First-principles data

compound  space group  method  calculated VBM–CBM gap [eV]
La4AlInO  I4mm  HISS  0.00